DFT results

AlGa3P4 (P-43m), +1.2% biaxial strain in the (001) plane
functional: DFT-PBEsol
electron effective mass: 0.31 mₑ

MgCdZn2S4 (Pm, #6), +3% (001) biaxial strain
functional: PBEsol+D3(BJ)
electron effective mass: 0.16 mₑ

zinc metasilicate (R32, #155), uniaxial strain ∥ [0001]: -3%
functional: DFT-PBEsol
electron effective mass: 0.33 mₑ

GeSb2SeTe3, 2D slab
functional: DFT-PBE
electron effective mass: 0.10 mₑ

PbGePAs (R3m, #160)
functional: PBE+D3(BJ)
electron effective mass: 0.33 mₑ

InGa4N5 (R3m, #160), +4.5% shear deformation between [11-20] and [1-100]
functional: DFT-PBE
electron effective mass: 0.09 mₑ

Cu2InAlO4 (C2/m, #12), uniaxial strain ∥ [100]: +1%
functional: DFT-PBEsol
electron effective mass: 0.52 mₑ

bismuth niobate (Cmmm, #65)
functional: DFT-PBE
electron effective mass: 0.56 mₑ

RbZn2BO3Br2 (R32, #155)
functional: SCAN
electron effective mass: 0.43 mₑ

AlB3N4 (P-6m2, #187), under an applied pressure of 4 GPa
functional: rev-vdW-DF2
electron effective mass: 0.51 mₑ

Cs3RbCl4 (Cmmm)
functional: DFT-PBE
electron effective mass: 0.37 mₑ

CsMgI3 (P63/mmc)
functional: DFT-PBEsol
electron effective mass: 0.47 mₑ

CaCN2 (R-3m), -2.4% uniaxial strain along [11-20]
functional: DFT-PBE
electron effective mass: 0.61 mₑ

Ca2HgGa2O6 (R-3m, #166)
functional: DFT-PBEsol
electron effective mass: 0.22 mₑ

MgZnSeTe (Pmm2, #25)
functional: DFT-r2SCAN
electron effective mass: 0.18 mₑ

ScPb2TaO6 (Pmm2, #25), uniaxial strain ∥ [001]: -2%
functional: DFT-r2SCAN
electron effective mass: 0.34 mₑ